Calculated properties

HSE12s gives a Co2NiCu(11-20) slab [R3m] (7.4-Å-thick slab) (remark: doubtful) a work function φ of 4.24 eV.
AM05 gives a slab cut parallel to the (001) plane of NbNi2 (~11 Å thick, indexed on the ordered crystal's axes) a work function φ of 4.34 eV.